{"formula": "CMoNNb", "sg": "P-6m2", "xc": "BEEF-vdW", "near-Fermi-level density of states (DOS, window half-width ≈ 0.4 eV) [states/eV per atom]": 0.373}
{"formula": "Ge2Nb3SiTi3", "sg": "P31m", "xc": "MS-B86bl", "near-Fermi-level density of states (DOS, window half-width ≈ 0.4 eV) [states/eV per atom]": 0.762}
{"formula": "VPd2Zn", "sg": "P4/mmm", "case": "neutral Pd-on-Zn antisite, 32-atom cell", "xc": "r2SCAN+SOC", "near-Fermi-level density of states (DOS, window half-width ≈ 0.4 eV) [states/eV per atom]": 0.668}
{"formula": "Ca3Ga3GePd2", "sg": "P31m", "case": "neutral V_Ga, 27-atom cell", "xc": "r2SCAN", "near-Fermi-level density of states (DOS, window half-width ≈ 0.4 eV) [states/eV per atom]": 0.375}
{"formula": "L12 Pd3Y", "case": "neutral V_Y, 32-atom cell", "xc": "HISS", "near-Fermi-level density of states (DOS, window half-width ≈ 0.4 eV) [states/eV per atom]": 0.305}
{"formula": "ordered HfIn0.5Al0.5", "sg": "P4/mmm", "xc": "HSE06", "near-Fermi-level density of states (DOS, window half-width ≈ 0.4 eV) [states/eV per atom]": 0.486, "Voigt–Reuss–Hill shear modulus [GPa]": 65.12, "VRH-averaged elastic modulus E [GPa]": 162.7, "elastic stiffness coefficient c11 [GPa]": 210.8, "elastic stiffness coefficient c12 [GPa]": 56.18, "elastic stiffness coefficient c13 [GPa]": 64.62}
{"formula": "B2 AlIr", "sg": "Pm-3m", "case": "Mo_Ir, 25% Mo", "xc": "HSE06", "near-Fermi-level density of states (DOS, window half-width ≈ 0.4 eV) [states/eV per atom]": 0.518}
{"formula": "CoTa2V3", "sg": "R-3m", "case": "neutral N_i, 24-atom cell", "xc": "HSE06", "near-Fermi-level density of states (DOS, window half-width ≈ 0.4 eV) [states/eV per atom]": 0.633}